r2SCAN run on Cu segregated to the Σ3 (111)[1-10] symmetric tilt GB in body-centred cubic Mo, on Mo sites, solute coverage 1.45 atoms/nm² finished: nearest-neighbor Cu-Mo distance (shortest) = 2.43 angstrom, Bader partial charge on the Cu solute = -0.67 e, normal expansion relative to the clean grain boundary = -0.10 angstrom